Calculated properties

Compound & Case & Method & Remark & C_Q (e²qQ/h) of ⁶⁷Zn [MHz] & Quadrupole asymmetry parameter η \\
\hline
reduced-density amorphous InGaZnO4 (ρ = 5.53 g cm⁻³) & Zn atom (bonded to 4 O; 2.90 Å from the defect) at an O vacancy (charge +2; the missing O was bonded to 1 In and 2 Ga; nearest metals In at 2.3 Å, Ga at 2.5 Å, Zn at 2.9 Å, Ga at 3.1 Å and Ga at 3.5 Å) & r2SCAN & such values missed their lab check; a learned potential made the glass & -10.9 & 0.35 \\